bare Ni(111), ordered monolayer of the carboxylic acid C7HF5O2 (R-COOH → RCOO* + ½ H2, R = pentafluorophenyl), 3.21 molecules per nm², 2 per cell by rev-vdW-DF2 (remark: not checked against measurements; uncertain by about 0.2 μB) -> spin moment change Δm_s of the FM slab on coating 0.1 μB per molecule
third intermediate in the aqueous cleavage of the Ge-Ge bond of Ge(OH)2F-GeH3 (a cluster model of germanium) by HF2⁻, 3 further explicit waters, etchant at 1 mol/L, associative path; at this point: with the bond broken and a new group on the center by B3LYP-D4/C-PCM -> internuclear distance of the scissile Ge–Ge bond to the leaving group 4.398 angstrom
amorphous In-Ga-Zn-O (In:Ga:Zn = 3:1:1), O atom (bonded to 3 In and 1 Zn; 3.31 Å from the defect) at interstitial H (charge -1; as H on metal; nearest metals Ga at 1.8 Å, In at 1.9 Å, Zn at 3.0 Å, In at 3.4 Å and In at 3.4 Å) by HSE06 on r2SCAN geometries (remark: such values missed their lab check; a learned potential made the glass; usually not the lowest form at this charge) -> ¹⁷O quadrupolar coupling constant C_Q -2.08 MHz
defect complex of an oxygen vacancy and an added nitrogen atom near the a-La2O3/a-HfO2 heterointerface, within non-crystalline HfO2, 0.5 Å from interface no. 1 by HSE (remark: one site in one model; a lower structure may be missing; includes a wider rearrangement of the stack; not checked against measurements) -> binding energy of N relative to a free N atom (positive if bound), charge state +2 before and after binding 2.06 eV, detachment energy of nitrogen as a free atom when the Fermi level lies at the valence band edge of amorphous La2O3 7.48 eV